Simulation summary

## Cr3O4 in I41/amd, tetragonal, at a temperature of 300 K
r²SCAN+U results
lattice thermal conductivity: 17 W/(m K)
isotopically pure lattice thermal conductivity: 17 W/(m K)
lattice thermal conductivity in 100 nm grains: 8.1 W/(m K)
lattice thermal diffusivity: 5.9 mm²/s
isochoric heat capacity: 2.95 MJ/(m³ K)
heat capacity weighted anharmonic linewidth percent of frequency: 1.4

## Ti(SeO3)2 in P21/c, monoclinic, at a temperature of 300 K
r2SCAN meta-GGA results
lattice thermal conductivity (a): 1.7 W/(m K)
lattice thermal conductivity (b): 1.5 W/(m K)
lattice thermal conductivity (c): 1.1 W/(m K)